Fe3 Ni3 Pd2 Pt2 [P4mm], silver incorporated on the platinum sublattice (next to 8 Ni and 4 Pt), 12.5% Ag; r²SCAN; density of electronic states g(E) within roughly 0.4 eV on either side of the Fermi level: 0.767 states/eV per atom; spin polarisation of the electronic states near the Fermi level: -57.40 %; net spin magnetic moment per cell: 50.53 Bohr magnetons; largest single-site spin moment (m_max): 3.185 Bohr magnetons
Al2 W1 Zn1 [I-4m2], tantalum incorporated on the tungsten sublattice, 1 in 9; HSE; density of electronic states g(E) within roughly 0.4 eV on either side of the Fermi level: 0.167 states/eV per atom